DFT results

monoclinic Cu2Au2Ag [C2/c], -0.75% isotropic strain within the (001) plane; HSE03; theoretical electronic band gap: 0.0 eV
tetragonal CaAuZn2Si [I4mm]; PBEsol; bulk elastic modulus: 85 GPa
tetradymite (Te2Bi2S) [R-3m]; LDA; formation energy from the elements: -0.3 eV atom⁻¹
orthorhombic MnNi5 [Cmmm]; SOGGA; net magnetization: 1.0 μB per atom
YAgTeSe [Cmm2]; PBEsol; volume: 26 Å3/atom
cubic Ti3Ag [Pm-3n], -3% isotropic strain within the (001) plane; HSE06; theoretical electronic band gap: 0.0 eV
cubic Ca4Po3Te [Pm-3m], +3.6% biaxial strain in (001), no Poisson relaxation; r2SCAN; theoretical E_g (direct): 1.984 eV
monoclinic ZrPtS2Se2 [Pm]; optB88-vdW; theoretical electronic band gap: 0.5 eV